DFT results

compound	space group	theory	elastic modulus C44 [GPa]	Poisson's ratio ν_H in the Hill approximation	longitudinal sound velocity v_l (polycrystalline) [km/s]	transverse acoustic velocity v_T in polycrystalline form [km/s]	θ_D from elastic constants [K]
trigonal platinum lead bismuth oxide (PtPbBiO6)	P312	MACE-MPA-0 (machine-learned potential)	33.58	0.234	3.270	1.928	258.3